formula & case & method & remark & result \\
\hline
gas-phase reaction Ru(dmbd)(CO)3 → Ru(CO)3 + dmbd & dmbd: 2,3-dimethylbutadiene & ωB97M-V//PBE0-D3(BJ) & not checked against measurements & bond dissociation enthalpy at 298 K 279.2 kJ/mol; Gibbs energy of reaction at 298 K and 1 bar 219 kJ/mol; Gibbs energy of reaction at 500 K and 1 bar 176 kJ/mol; Gibbs energy of reaction at 700 K and 1 bar 135 kJ/mol \\
gas-phase reaction Ru(hfac)2(CO)2 → Ru(hfac)2(CO) + CO & hfac: hexafluoroacetylacetonato & PBE0-D3(BJ) & this method missed its lab check & bond dissociation enthalpy at 298 K 178.7 kJ/mol; reaction entropy at 298 K and 1 bar 154 J/(mol K) \\
the gas-phase reaction SiMe3(OAc) → SiMe3 + OAc & - & ωB97M-V//PBE0-D3(BJ) & not checked against measurements & bond dissociation enthalpy at 298 K 526.6 kJ/mol; Gibbs energy of reaction at 298 K and 1 bar 471 kJ/mol; Gibbs energy of reaction at 500 K and 1 bar 432 kJ/mol; Gibbs energy of reaction at 700 K and 1 bar 394 kJ/mol \\
gas-phase reaction MoBr5 → MoBr4 + Br & - & PBE0-D3(BJ) & - & bond dissociation enthalpy at 298 K 122.0 kJ/mol; reaction entropy at 298 K and 1 bar 121 J/(mol K) \\